{"formula": "(011) Li3N4NbSr2 surface", "sg": "Pnnm", "case": "Li-terminated, with Li and N beneath", "xc": "r²SCAN", "energy separation of unfilled surface states below the conduction-band bottom [eV]": 0.50, "azimuthally averaged tensile surface stress [N/m]": 0.9}
{"formula": "Bi2O2Se3Sr2", "sg": "C2/m", "case": "O monovacancy, growth conditions most conducive to defect formation", "xc": "r²SCAN with HSE06 band edges", "remark": "further charges may be stable", "defect formation energy E^f for a mid-gap Fermi level [eV]": 1.43}
{"formula": "corundum (aluminum oxide)", "case": "O monovacancy complexed with substitutional C on the Al site", "xc": "HSE06", "remark": "C_Al–v_O can rearrange into a lower defect", "binding energy of the complex (Fermi level in the middle of the gap, positive means attraction) [eV]": 1.88, "binding energy of the complex (neutral pair from neutral constituents, positive means attraction) [eV]": 1.94}
{"formula": "InGaZnO4", "sg": "P2/m", "case": "Hf on In's site next to a vacancy of O, an ordered alloy", "xc": "PBE0", "(+3/+1) level relative to the valence band maximum [eV]": 2.86}